{"formula": "tetragonal ZnGaAlSe4", "sg": "I-4, No. 82", "case": "pressure: 2 GPa", "xc": "PBEsol", "volume per atom [Å³ per atom]": 22.6}
{"formula": "PbBi5", "sg": "P-62m", "xc": "PBE+D3", "volume per atom [Å³ per atom]": 31.4}
{"formula": "InGaSe2", "sg": "R3m", "xc": "SevenNet-l3i5+D3(BJ) (machine-learned potential)", "volume per atom [Å³ per atom]": 26.9}
{"formula": "zinc-blende magnesium selenide", "sg": "F-43m, No. 216", "xc": "PBEsol", "volume per atom [Å³ per atom]": 26.2}